At the DFT-HSE06 level, C_i in β-Ga2O3 (charge +1, spin 1/2, about C1 symmetry, nucleus: O with 1 C at 1.40 Å and 2 Ga at 1.93 to 2.10 Å, 1.4 Å from the atom with the most spin) (remark: this charge is never the stable one) shows a ¹⁷O A-tensor eigenvalue of smallest magnitude of -0.10 MHz, an intermediate-magnitude principal value of the ¹⁷O hyperfine tensor of -2.66 MHz, a largest-magnitude principal value of the ¹⁷O hyperfine tensor of -44.6 MHz and a core-polarization contribution to the ¹⁷O isotropic hyperfine coupling constant of 9.88 MHz.